DFT results

compound; system; theory; remark; transition-state level on the energy profile, with the gas-phase reactant as zero [eV]
reaction AlH3(N(CH3)3)* → AlH3* + N(CH3)3* on Al-terminated Al3Ti(110) precovered with 6.4 I per nm²; 1.4 nm² cell; r2SCAN+rVV10//rev-vdW-DF2; "the same calculation in rev-vdW-DF2 missed its lab check on clean surfaces' barriers; the layer has a lower arrangement that the search missed; any barrier to entering the layer is left out; only an estimate, as no saddle converged"; -0.32
SiH(CH3)3(a) → SiH(CH3)2(a) + CH3(a) on oxygen-precovered ruthenium (0001) at 9.8 O nm⁻²; 1.02 nm² cell; r2SCAN+rVV10//rev-vdW-DF2; "the same calculation in rev-vdW-DF2 missed its lab check on clean surfaces' barriers; the barrier may be too high, as the path starts above the reactants' lowest state; the layer rearranges into a higher form than its reference, and a lower one may exist; any barrier to entering the layer is left out; DFT didn't follow the whole path"; -0.12